Calculated properties

Calculations on C2NbTa (space group I41/amd, no. 141) with DFT-LDA (remark: doubtful: it includes the strain energy of another functional's geometry) yield an E_form of -0.6 eV atom⁻¹. Calculations on Ca2CoPt3 (space group R-3m) with PET-OMat-S (machine-learned potential) (remark: not the ground state) yield an E_form of -0.7 eV atom⁻¹. With r2SCAN meta-GGA, we obtain for AgCdI3 (space group C2/m, no. 12) an E_form of -0.7 eV atom⁻¹. Calculations on CdHgTe8Zn6 (space group P3m1, no. 156) with PET-MAD-S 1.6 (machine-learned potential) yield an E_form of -0.5 eV atom⁻¹. With DFT (PBEsol), we obtain for Cu2In2Sb (space group P-3m1) an E_form of 0.1 eV atom⁻¹. With PBEsol+D3(BJ), we obtain for CaHN (space group I4mm) (remark: doubtful: it includes the strain energy of another functional's geometry) an E_form of -0.9 eV atom⁻¹. Calculations on AgAuSiTe4Zn (space group I-4, no. 82) with OFR2 yield an E_form of -0.1 eV atom⁻¹. Calculations on WMoTe4 (space group R3m) with DFT-LDA yield an E_form of -0.2 eV atom⁻¹. With HSE06 hybrid DFT, we obtain for MnNi10Pd (space group C2/m, no. 12) (remark: doubtful: the cell isn't fully relaxed) an E_form of -0.2 eV atom⁻¹. With DFT (PBEsol), we obtain for GeHf4Si3 (space group Pm, no. 6) an E_form of -0.9 eV atom⁻¹. Calculations on CdS2Se2Zn3 (space group Cm, no. 8) with HSE06 hybrid DFT yield an E_form of -0.9 eV atom⁻¹. Calculations on AuCuLa10 (space group I4/mmm, no. 139) with DFT (PBEsol) yield an E_form of -0.1 eV atom⁻¹. With r2SCAN meta-GGA, we obtain for Mg5Se2Te3 (space group R3m, no. 160) an E_form of -1.2 eV atom⁻¹. With optB86b-vdW, we obtain for NiPPd (space group P-62m, no. 189) (remark: doubtful: it includes the strain energy of another functional's geometry) an E_form of -0.3 eV atom⁻¹. Calculations on PdPt5 (space group Cmmm, no. 65) with DFT-LDA (remark: doubtful: it includes the strain energy of another functional's geometry) yield an E_form of 0.0 eV atom⁻¹. With r2SCAN meta-GGA, we obtain for Ni8W (space group I4/mmm, no. 139) an E_form of 0.0 eV atom⁻¹. With SCAN+rVV10, we obtain for Cu6AlGa (space group P-6m2) an E_form of -0.2 eV atom⁻¹. Calculations on AlAsGa4N4 (space group R3m, no. 160) with DFT-LDA (remark: doubtful: it includes the strain energy of another functional's geometry) yield an E_form of -0.6 eV atom⁻¹. With PET-MAD-S 1.6+D3(BJ) (machine-learned potential), we obtain for MgSTe3Zn3 (space group Pm, no. 6) an E_form of -0.8 eV atom⁻¹. With RPA@r2SCAN, we obtain for InMg (space group P4/mmm, no. 123) an E_form of -0.1 eV atom⁻¹. With r2SCAN meta-GGA, we obtain for Al2CdLaZn (space group I-4m2, no. 119) an E_form of -0.4 eV atom⁻¹. With PET-OMat-S (machine-learned potential), we obtain for Cu2Nb (space group I4/mmm, no. 139) an E_form of 0.1 eV atom⁻¹. With SevenNet-0 (machine-learned potential), we obtain for Li5InF8 (space group I-4m2) an E_form of -2.8 eV atom⁻¹. With r2SCAN+rVV10, we obtain for Cd2Hg2Te5Zn (space group R3m, no. 160) an E_form of -0.4 eV atom⁻¹.